Computed values

- BaLaTe2 (R-3m), (11-20)-oriented surface, t_film = 7.0 Å: HSE06 hybrid DFT vacuum work function 2.54 eV
- Zr3RuO (Cmcm), (110)-oriented surface, t_film = 12.6 Å: DFT (PBEsol) vacuum work function 3.32 eV
- Sc5HfN4 (C2/m), (100)-oriented surface, t_film = 6.7 Å: r2SCAN meta-GGA vacuum work function 2.64 eV
- hR24-WB3 (R-3m), (10-10) surface, 7.5 Å film: DFT (PBEsol) vacuum work function 5.52 eV